Q: What does RPBE//r2SCAN+rVV10 give for the reaction AsCl3(g) → AsCl2* + Cl* (dissociative adsorption) at neighbouring atoms of two dimers in one row (bare Si and bare Si) on otherwise H-covered Si(001)-2×1 (2.36 nm² cell) (remark: not checked against measurements)?
A: The adsorption energy prior to reaction, negative for binding is -0.18 eV and the product energy referenced to the separated reactants is -2.37 eV.

Q: What does HSE06 give for Rh on Hf's site in HfZrO4 (Pc) (net spin 1 μB at charge -4 and 0 μB at charge -5, in a metastable form at charge -5) (remark: it has rearranged away from the named sites; one charge is never the lowest (negative U); the host also self-traps holes; such values missed their lab check)?
A: The PL band width W(0 K) for hole capture by the -5 state is 0.48 eV.

Q: What does CCSD(T)//ωB97X-D3(BJ) give for the gas-phase ion-pair formation e⁻ + BMe3(OMe2) → BMe2(OMe2)⁺ + CH3⁻ + e⁻ (remark: not checked against measurements)?
A: The thermochemical threshold at 0 K is 8.36 eV.

Task: estimate the rev-vdW-DF2 result for O diffusion along the coherent interface of Cu(111) with two sheets of h-BN (1:1 surface unit cells, twist angle 0°, in-plane strain in BN of 0.7% and 0.7%) (remark: the same calculation in r2SCAN missed its lab check; an idealized interface).
Answer: E<sub>m</sub>(O_i) along [-101] 0.60 eV and E<sub>m</sub>(O_i) along [1-21] 0.60 eV

Task: estimate the r2SCAN on r2SCAN+rVV10 geometries result for a surface Hf atom (bonded to 4 O, and to O and C of the adsorbate; 0.7 Å below the adsorbate-free surface's top heavy atom) beside reacted AlMe2(OiPr) (split into C4H10AlO (on Hf and O) and CH3 (on Hf)) on bare (001) surface of monoclinic HfO<sub>2</sub> (0.95 nm⁻² coverage) (remark: the surface is metastable, as it has a lower form; other products may be lower).
Answer: Hf Bader charge (ground state) 2.56 e and final-state partial charge on Hf from Bader analysis, including the charge of the core hole 2.66 e

Q: What does r2SCAN+rVV10 give for the reaction Al-N-H* + Ti(NMe2)4 → Al-N-Ti(NMe2)3* + HNMe2 (next cycle's ligand exchange; following N-H* + AlMe3 → N-AlMe2* + CH4 and then N-AlMe2* + NH3 → N-AlMe(NH2)* + CH4 and then N-AlMe(NH2)* + NH3 → N-Al(NH2)2* + CH4; the grafted Al is bonded to one N and two NH2 of the surface) on β-Si<sub>3</sub>N<sub>4</sub>(0001) surface with 6.0 NH<sub>2</sub>/nm² and 6.0 NH/nm² (in-plane supercell area of 1.50 nm²)?
A: The slab HOMO energy vs. vacuum after reaction (any gas-phase product removed) is -4.35 eV, the post-reaction slab LUMO (vs. vacuum, any volatile product removed) is -1.19 eV and the change in outward dipole moment per cell from the pre-reaction to the post-reaction surface (any gaseous product removed) is -0.37 e Å.

Q: What does r2SCAN with HSE06 band edges + a hydrogenic model with r2SCAN's band mass give for Gd<sub>Zn</sub> in Zn<sub>7</sub>MgSe<sub>8</sub> (F-43m) (chemically ordered alloy, 4b site, 4 Se neighbors, mean bond length 2.47 Å) (remark: the host's gap may be too narrow; this method missed its lab check; 4f levels left out)?
A: The (+1/0) charge transition level above the VBM is 2.47 eV and the (+1/0) charge transition level below the CBM is 0.02 eV.

Task: estimate the HSE06 result for V_O defect in amorphous In-Nb oxide, In/Nb = 5/1 (site mean, E<sub>F</sub> set to the CBM, μ = ½E(O<sub>2</sub>)) (remark: a learned potential made the glass; not checked against measurements; single trapped electrons weren't searched, and may be lower in hybrids).
Answer: E^f (q = +2) 3.01 eV

Task: estimate the rev-vdW-DF2 result for the band of the Ge-O stretch of OH bonded to Ge (3 modes per cell) at the reacting site after the step O-H* + SiMe3(NMe2) → O-SiMe3* + HNMe2 on Ge(100)-(2×1) with coadsorbed OH and H (one pair per dimer, all OH along one edge of the dimer row) (in-plane cell area of 1.3 nm²) (remark: the product may have lower forms).
Answer: intensity-weighted mean harmonic frequency 613 cm-1

Q: What does RPBE on rescaled r2SCAN geometries give for a freestanding 0.68 nm thick membrane with (11-20) surface orientation, made of Ru (ruthenium metal) (P6<sub>3</sub>/mmc) (5 atomic layers thick, top surface covered by an ordered nitrogen overlayer at 5 atoms nm⁻², T = 300 K, current ∥ [1-100]) (remark: not checked against measurements; functionals differ widely on its moments)?
A: The ballistic conductance per unit width G/W is 5.92 G₀/nm, the Sharvin conductance per unit area is 0.671 ×10¹⁵ S/m², the ratio of ballistic conductance per cross-sectional area to that of the bulk is 0.485, the electrical conductivity normalized to the bulk value for the same constant relaxation time is 0.162, the ratio of majority-spin to total ballistic conductance is 56 % and the ballistic conductance normalised by that of the bare film for the same transport direction is 0.751.

Q: What does HSE06 on r2SCAN geometries give for an O atom (bonded to 1 Ga and 3 Zn; 3.26 Å from the defect) at interstitial H (charge +1; as a hydroxyl; nearest metals Zn at 2.4 Å, Ga at 2.5 Å, Zn at 2.6 Å, Ga at 2.6 Å and Zn at 2.8 Å) in non-crystalline Ga-Zn oxide of metal composition Ga:Zn = 1:5 (remark: such values missed their lab check; a learned potential made the glass)?
A: The ¹⁷O quadrupolar coupling constant C_Q is 2.70 MHz.

Task: estimate the TASK result for an O vacancy with added F near the interface of SiO2 on GaN(1-100) (0.7 Å into the amorphous SiO2 from interface 1) (remark: one site in one model; shallow levels aren't counted).
Answer: thermodynamically stable charge state for E<sub>F</sub> at the GaN valence band maximum 1 e and most stable defect charge when the Fermi energy is at the bottom of the GaN conduction band -1 e

Task: estimate the PBEsol on HSE06 geometries result for Hg on Ga's site in wurtzite GaN (P63mc) (charge +1, spin 1, about Cs symmetry, nucleus: Ga with 4 N at 1.93 to 1.94 Å, 1.94 Å from the atom with the most spin, mean of 2 alike).
Answer: ⁶⁹Ga quadrupole coupling constant 7.55 MHz and site spin magnetisation (Voronoi-cell integration) 0.000 electrons

Q: What does PBEsol + non-self-consistent spin-orbit coupling on rescaled r2SCAN geometries give for a freestanding 0.38 nm thick membrane with (101) surface orientation, made of W<sub>2</sub>N (ditungsten nitride) (I4<sub>1</sub>/amd) (6-atomic-layer slab, W-terminated on both sides, each cut 0.94 Å above the next N/W layer, transport along [1-1-1] at 300 K) (remark: not checked against measurements)?
A: The Sharvin conductance per unit width with E<sub>F</sub> shifted by -0.2 eV is 4.08 G₀/nm, the Sharvin conductance per unit width with E<sub>F</sub> shifted by -0.1 eV is 4.26 G₀/nm, the Sharvin conductance per unit width with E<sub>F</sub> shifted by +0.1 eV is 4.94 G₀/nm and the Sharvin conductance per unit width with E<sub>F</sub> shifted by +0.2 eV is 5.01 G₀/nm.

Task: estimate the r2SCAN + Kubo-Greenwood on PBEsol geometries result for Cr randomly substituted for W in W (tungsten) (Im-3m) (concentration of 6.0 per 100 host sites, no thermal vibrations, isotropic average) (remark: the extrapolation to zero broadening is over 20% unsure; spin-orbit coupling, which is left out, would probably raise it).
Answer: residual (zero-temperature) resistivity 2.0 μΩ·cm and residual resistivity per unit defect concentration 0.33 μΩ cm per % of sites

Task: estimate the r2SCAN result for a Ga atom (bonded to 4 O; 3.29 Å from the defect) at an O vacancy with one H 2.6 Å away (charge -1; as H on metal; the missing O was bonded to 4 Ga; the metals nearest to the vacant site are Ga at 1.5 Å, Ga at 1.8 Å, Ga at 2.3 Å, Ga at 2.3 Å and Ga at 3.3 Å) in Ga<sub>2</sub>O<sub>3</sub> in the amorphous state (remark: such values missed their lab check; a learned potential made the glass; metals trap two of the electrons; the sign means little, as η is near 1).
Answer: C_Q(⁷¹Ga) -23.1 MHz and electric field gradient asymmetry parameter 0.96

Q: What does HSE06 give for the Y<sub>Al</sub>-Vac<sub>Al</sub> complex in wurtzite aluminum nitride (P6<sub>3</sub>mc) (charge -2, spin 1/2, about Cs symmetry, nucleus: N with 3 Al at 1.81 to 2.06 Å and 1 Y at 2.17 Å, 2.91 Å from the atom with the most spin)?
A: The nitrogen-14 hyperfine interaction tensor eigenvalue closest to zero is 3.95 MHz, the ¹⁴N A-tensor eigenvalue of intermediate magnitude is 4.03 MHz, the largest-magnitude principal value of the ¹⁴N hyperfine tensor is 11.4 MHz and the core-polarization contribution to the ¹⁴N isotropic hyperfine coupling constant is -2.27 MHz.

Task: estimate the r2SCAN with semicore states result for an O atom (bonded to 3 In and 1 Ga at 1.98 to 2.28 Å) in amorphous In-Ga-Zn oxide (In:Ga:Zn = 2:3:1) (defect-free, quenched sample 8) (remark: such values missed their lab check; a learned potential made the glass).
Answer: ¹⁷O quadrupolar coupling constant C_Q -2.57 MHz

Q: What does transition-state theory on RPBE with r2SCAN+rVV10's prefactor give for a single Mg atom adsorbed at an A-type, square-microfaceted step of Ag(111) (remark: the same calculation in r2SCAN+rVV10 missed its lab check on barriers; the prefactor is assumed, and may be tenfold off; only a scale, as the barrier is under 3 kT)?
A: The step-down rate per path via exchange with a step-edge atom at 400 °C is 1.6e+11 s⁻¹.

Q: What does HSE06 on r2SCAN+rVV10 geometries give for polar orthorhombic (Pca21) HfO2 with Sc on 12.5% of the cation sites and compensating vacancies on 3.12% of the O sites ((111) film at +2% biaxial strain, one quasi-random Hf28Sc4O62 cell, uniform polarization reversal with oxygen crossing the cation planes, through Pbcm)?
A: The calculated E<sub>gap</sub> (at the transition state) is 5.15 eV.

Task: estimate the LAK on r2SCAN geometries result for an O atom (bonded to 1 In, 1 Ga and 1 Zn at 1.81 to 2.08 Å) in amorphous oxide with a metal composition of In:Ga:Zn = 1:4:1 (no defects, quench #4) (remark: such values missed their lab check; a learned potential made the glass).
Answer: ¹⁷O quadrupolar coupling constant C_Q 4.85 MHz

Q: What does PBEsol ΔSCF on r2SCAN+rVV10 geometries give for an N atom (in C12H29N3Ta; bonded to C and Ta, and to Zr of the surface) of the adsorbed product of the step O-H* + Ta(NtBu)(NEt2)3 → O-Ta(NtBu)(NEt2)2* + HNEt2 on (-111)-oriented monoclinic ZrO<sub>2</sub> after surface hydroxylation (4.5 × 10¹⁴ OH/cm² in bridging sites) (0.75 nm⁻² coverage) (remark: its lab check passed, but had no case like this; the product may have lower forms)?
A: The BE(N 1s) relative to E<sub>vac</sub> of the surface prior to adsorption (single-line experimental calibration) is 401.16 eV.

Q: What does ωB97M-V//ωB97X-D3(BJ) give for the gas-phase ligand exchange IrCl(CO)3 + SiH3N(CH3)2 → Ir(N(CH3)2)(CO)3 + SiH3Cl (remark: not checked against measurements)?
A: The H(products) − H(reactants) at 298 K is 61.5 kJ mol⁻¹, the reaction Gibbs free energy (T = 100 °C, p = 1 bar) is 69.7 kJ mol⁻¹, the reaction Gibbs free energy (T = 200 °C, p = 1 bar) is 72.0 kJ mol⁻¹, the reaction Gibbs free energy (T = 300 °C, p = 1 bar) is 74.4 kJ mol⁻¹ and the reaction Gibbs free energy (T = 400 °C, p = 1 bar) is 76.8 kJ mol⁻¹.

Q: What does PBEsol ΔSCF on r2SCAN geometries give for the Si<sub>B</sub>-Vac<sub>B</sub> complex in hexagonal boron nitride (at the measured lattice, charge 0, atom: N with 2 N at 1.40 to 1.46 Å and 1 Si at 1.85 Å, part of the defect) (remark: such values missed their lab check)?
A: The N 1s core-level binding energy shift from the defect-free crystal is 1.90 eV.